V3Ni10Zn [C2/m], (001) surface, no spin by r2SCAN → electron work function 4.7 eV
Cs2MgI2Cl2 [I4/mmm] by HSE06 → calculated energy gap 4.5 eV
Th3Te [P4/nmm] by r2SCAN → E_f -0.5 eV/atom
GeAs [C2/c] by r2SCAN → density 4.68 g/cm^3, E_hull (compound itself excluded from the hull) 27 meV/atom, crystal binding energy relative to isolated atoms 3.41 eV/atom [measured: GeAs (tetragonal high-pressure phase (distorted NaCl), quenched, I4mm): density 6.1 g/cm³ (X-ray density)]
CrTe3O12 [P21] by r²SCAN+rVV10 → density 5.36 g/cm^3, E_hull (compound itself excluded from the hull) 30 meV/atom, crystal binding energy relative to isolated atoms 3.99 eV/atom
Ni7PtGa16S32 [Cm] by r²SCAN+rVV10 → net spin moment 0.0 μ_B/atom
LiRh2O4 [P2/m] by r2SCAN → bulk modulus B0 89 GPa
TaIr2 [Cmmm] by r2SCAN → E_f -0.7 eV/atom
Te24O49 [P1] by HSE06 → calculated energy gap 3.8 eV
Na2CaNi [Cmcm] by r2SCAN → density 2.00 g/cm^3, E_hull (compound itself excluded from the hull) 57 meV/atom, crystal binding energy relative to isolated atoms 2.22 eV/atom, density of states at the Fermi energy 0.54 per eV per atom
Mg4Co2Rh5P6 [I4/mmm] by r2SCAN → E_f -0.8 eV/atom
TiNbO3(PO4) [Pc] by HSEsol → calculated minimum vertical gap between the valence and conduction bands 4.10 eV, density 4.23 g/cm^3, E_hull (compound itself excluded from the hull) 57 meV/atom
Hf5Ir2Cu3AlSn4 [P1] by r2SCAN → net spin moment 0.0 μ_B/atom
Pb5O8 [C2/m] by HSE06 → calculated energy gap 2.2 eV
SrLaInS4 [Pnma] by r2SCAN → volume 24 Å3/atom
K6Si2H5S4F [P21] by HSEsol → calculated minimum vertical gap between the valence and conduction bands 4.35 eV, density 1.87 g/cm^3, E_hull (compound itself excluded from the hull) 44 meV/atom
NiB [Cmcm] by RPBE (remark: on (111)) → Cdl (RPBE) 14.5 μF/cm², potential of zero charge (RPBE) 0.42 V
Ti2VC3 [P-3m1] by r2SCAN → bulk modulus B0 283 GPa
Y5Ru3 [Cmcm] by a learned potential, on a structure that the potential relaxed and DFT didn't → volume after relaxation with a machine-learning interatomic potential instead of DFT 23.77 Å3/atom, energy of formation ΔEf from a machine-learned interatomic potential at the geometry optimized with that potential rather than DFT -0.250 eV/atom, ML-potential decomposition energy (negative if stable, structure relaxed by the potential and not by DFT) 66 meV/atom
WNi2 [Immm], spin-paired calculation by r2SCAN → E_f 0.0 eV/atom
BaLa3Y2Sb2Te4 [P4/mmm] by r²SCAN+rVV10 → calculated energy gap 0.0 eV
AsS [Pbcn] by r²SCAN+rVV10 → E_f -0.1 eV/atom [measured: AsS (realgar (β)): formation enthalpy -33.6 kJ/mol (298 K)]
YNi11Si [C2/m] by r2SCAN → elongation of the Wulff shape 1.02, flatness of the crystal's equilibrium form 1.02, Wulff area fraction of the main facet family 16 %, average surface energy γ_avg of the Wulff particle 2.14 J/m², formation energy of a 5 nm nanoparticle -0.043 eV/atom, Wadell sphericity of the Wulff polyhedron 0.97
V3N2 [R-3c] by r2SCAN → elongation of the Wulff shape 1.14, flatness of the crystal's equilibrium form 1, average surface energy γ_avg of the Wulff particle 2.32 J/m², formation energy of a 5 nm nanoparticle -0.973 eV/atom, Wadell sphericity of the Wulff polyhedron 0.95
Bi4SeS2 [R-3m] by r²SCAN+rVV10 → net spin moment 0.0 μ_B/atom
Zn2SbI [I-42d], lithium at the zinc position by r²SCAN+rVV10, against HSE06's band edges → donor depth below Ec 1.46 eV, acceptor level above the VBM 0.68 eV, trap depth of the deepest defect level, relative to the nearest band edge 0.68 eV
V3Cu4 [I4/mmm] by HSE06 → calculated energy gap 0.0 eV
YAl2BO6 [P21/c] by r²SCAN+U ΔSCF, scaled to measurement → est. first 4f-to-5d transition energy of Ce(III) in absorption 3.86 eV
Ni2Pt3Hg2 [Cmmm] by r2SCAN → E_f 0.0 eV/atom
SnGeF6 [R-3] by r2SCAN → density 4.31 g/cm^3, crystal binding energy relative to isolated atoms 4.10 eV/atom
CsLiAl4Sb2Te4 [I-4m2] by optB86b-vdW → E_f -0.6 eV/atom
BaMo3N6 [P-62m] by r2SCAN → E_f -0.4 eV/atom